First-principles data

## Ca8Pd2Sn (No. 12)
r2SCAN meta-GGA results
imaginary part of the interband dielectric function at 3 eV: 5.6
imaginary part of the interband dielectric function at 5 eV: 4.1

## Al3Ba2Si (No. 25)
r2SCAN meta-GGA results
imaginary part of the interband dielectric function at 3 eV: 14
imaginary part of the interband dielectric function at 5 eV: 7.6